r2SCAN meta-GGA run on ErNi4In [No. 216], N interstitial defect (remark: 4f moments left out) finished: binding energy of an extra nitrogen atom to the host lattice = -0.47 eV, relaxation volume of one N interstitial = 14.4 Å3, ΔM_tot of the cell on adding one N atom = 0.00 Bohr magnetons